Formula  Space group  Functional  Volume [Å³/atom]
Hf₂CN  P6₃/mmc  DFT-r2SCAN  12.3
Sc₂Zr₅GeS₁₄  P1̄  DFT-r2SCAN  23.6
Li₆AlTa₂₄Se₄₉  C2/m  r2SCAN+D4  22.0
NiPd₄Pt₈Al  R3̄m  DFT-r2SCAN  14.8